{"compound": "La3Ni2Pd2Ge4", "space_group": "Immm, no. 71", "method": "r2SCAN", "closest Ni–Ge contact distance [angstrom]": 2.37, "closest Pd–Ge contact distance [angstrom]": 2.50, "closest La–Ni contact distance [angstrom]": 3.19, "closest La–Ge contact distance [angstrom]": 3.25}
{"compound": "Hg2H2F7", "space_group": "P-1", "method": "r2SCAN+rVV10", "closest H–F contact distance [angstrom]": 1.04, "closest Hg–F contact distance [angstrom]": 2.10}
{"compound": "Al2O3 (aluminum(III) oxide)", "space_group": "R3m, no. 160", "method": "r2SCAN", "closest Al–O contact distance [angstrom]": 1.73}
{"compound": "C15H12Cl2N2O2", "space_group": "P-1, no. 2", "method": "r2SCAN+rVV10", "closest H–N contact distance [angstrom]": 1.02, "closest C–H contact distance [angstrom]": 1.08, "closest C–O contact distance [angstrom]": 1.23, "closest C–N contact distance [angstrom]": 1.29, "NN C–C separation [angstrom]": 1.38, "closest C–Cl contact distance [angstrom]": 1.73}
{"compound": "Rb2Cu3HgF12", "space_group": "C2/m, no. 12", "method": "r2SCAN", "closest Cu–F contact distance [angstrom]": 1.86, "closest Hg–F contact distance [angstrom]": 2.31, "closest Rb–F contact distance [angstrom]": 2.80}
{"compound": "Hf2Ni3Rh3", "space_group": "Pmmm, no. 47", "method": "r2SCAN", "NN Ni–Ni separation [angstrom]": 2.65, "closest Hf–Rh contact distance [angstrom]": 2.67, "closest Ni–Rh contact distance [angstrom]": 2.67}
{"compound": "TlCoGaO4", "space_group": "Imma, no. 74", "method": "r2SCAN+U", "closest Ga–O contact distance [angstrom]": 1.88, "closest Co–O contact distance [angstrom]": 2.12, "closest Tl–O contact distance [angstrom]": 2.24}
{"compound": "Sn3AsSCl", "space_group": "P21/m, no. 11", "method": "r2SCAN+rVV10", "closest Sn–S contact distance [angstrom]": 2.70, "closest Sn–As contact distance [angstrom]": 2.71, "closest Sn–Cl contact distance [angstrom]": 2.93}
{"compound": "HfPdAgIn", "space_group": "F-43m", "method": "r2SCAN", "closest Ag–In contact distance [angstrom]": 2.87, "closest Hf–Pd contact distance [angstrom]": 2.87, "closest Pd–In contact distance [angstrom]": 2.87}
{"compound": "Sc4IrZn2Al", "space_group": "R-3m, no. 166", "method": "r2SCAN", "closest Sc–Ir contact distance [angstrom]": 2.72, "closest Sc–Zn contact distance [angstrom]": 2.79, "closest Sc–Al contact distance [angstrom]": 2.92}
{"compound": "LiScPtSi", "space_group": "F-43m", "method": "r2SCAN", "closest Li–Sc contact distance [angstrom]": 2.67, "closest Li–Si contact distance [angstrom]": 2.67, "closest Sc–Pt contact distance [angstrom]": 2.67}
{"compound": "GdNiZn", "space_group": "P-62m, no. 189", "method": "r2SCAN", "closest Ni–Zn contact distance [angstrom]": 2.51, "closest Gd–Ni contact distance [angstrom]": 2.83}
{"compound": "Cu5ZnAl2", "space_group": "I4/mmm, no. 139", "method": "r2SCAN", "closest Cu–Al contact distance [angstrom]": 2.51, "NN Cu–Cu separation [angstrom]": 2.52, "closest Cu–Zn contact distance [angstrom]": 2.52}
{"compound": "Ti4NiAg", "space_group": "P4/mmm, no. 123", "method": "r2SCAN", "closest Ti–Ni contact distance [angstrom]": 2.60, "NN Ti–Ti separation [angstrom]": 2.79, "closest Ti–Ag contact distance [angstrom]": 2.90}
{"compound": "Zr5Zn", "space_group": "P4/mmm, no. 123", "method": "r2SCAN", "closest Zr–Zn contact distance [angstrom]": 2.91, "NN Zr–Zr separation [angstrom]": 3.18}
{"compound": "Y4CoPd3", "space_group": "Pmm2, no. 25", "method": "r2SCAN", "closest Co–Pd contact distance [angstrom]": 2.80, "NN Pd–Pd separation [angstrom]": 2.85, "closest Y–Co contact distance [angstrom]": 2.85, "closest Y–Pd contact distance [angstrom]": 2.92}
{"compound": "Pd3Cu2Au7", "space_group": "Fmmm, no. 69", "method": "r2SCAN", "closest Pd–Au contact distance [angstrom]": 2.77, "closest Cu–Au contact distance [angstrom]": 2.78, "NN Au–Au separation [angstrom]": 2.83}
{"compound": "La4Ti3O12", "space_group": "P-1, no. 2", "method": "r2SCAN", "closest Ti–O contact distance [angstrom]": 1.86, "closest La–O contact distance [angstrom]": 2.33}
{"compound": "NiSbTe", "space_group": "P21/c, no. 14", "method": "r2SCAN", "closest Ni–Sb contact distance [angstrom]": 2.57, "closest Ni–Te contact distance [angstrom]": 2.59}
{"compound": "CaYRh2As2", "space_group": "P-3m1", "method": "r2SCAN", "closest Rh–As contact distance [angstrom]": 2.40, "closest Y–Rh contact distance [angstrom]": 3.09, "closest Ca–As contact distance [angstrom]": 3.18}
{"compound": "Cs2TlBiCl6", "space_group": "P21/c, no. 14", "method": "r2SCAN+rVV10", "closest Bi–Cl contact distance [angstrom]": 2.71, "closest Tl–Cl contact distance [angstrom]": 3.05, "closest Cs–Cl contact distance [angstrom]": 3.46}
{"compound": "Rb2AgAu3I8", "space_group": "C2/c", "method": "r2SCAN+rVV10", "closest Au–I contact distance [angstrom]": 2.59, "closest Ag–I contact distance [angstrom]": 2.85, "closest Rb–I contact distance [angstrom]": 3.69}
{"compound": "Cu2Au2Bi", "space_group": "P4/mbm, no. 127", "method": "r2SCAN", "NN Cu–Cu separation [angstrom]": 2.63, "closest Cu–Au contact distance [angstrom]": 2.68, "closest Cu–Bi contact distance [angstrom]": 2.95}
{"compound": "TaRh2", "space_group": "Cmmm, no. 65", "method": "r2SCAN", "closest Ta–Rh contact distance [angstrom]": 2.65}